First-principles data

GeBi$_2$Sb$_2$Te$_7$ in P3m1, No. 156, biaxially strained by -0.8% in the (0001) plane by rev-vdW-DF2 (remark: doubtful: the gap is so narrow that the bands may be inverted) -> hole mass (harmonic mean over directions) 0.061 m_e
AgFeS$_2$O$_8$ in C2/m, No. 12 by PBEsol -> largest spin moment on one atom 3.994 μB
Ge$_2$In$_2$O$_5$ in P$\bar{3}$m1, No. 164 by LDA -> computed band gap 0.21 eV
NaNbSeS in P$\bar{6}$m2, No. 187, uniaxial strain ∥ [0001]: -2.25% by LDA -> computed band gap 0.55 eV
InGaPBi in Pmm2 by PBEsol -> formation energy -0.02 eV/atom
Al$_4$TeSe$_2$S in P3m1, No. 156 by MACE-MPA-0+D3(BJ) (machine-learned potential) -> volume 25.2 Å³/atom
InAlPAs in P3m1, No. 156 by PBE (remark: without LO-TO splitting) -> highest zone-center phonon 370 cm-1
KTlIn2C2 in P-6m2 by PBEsol -> bulk modulus 52 GPa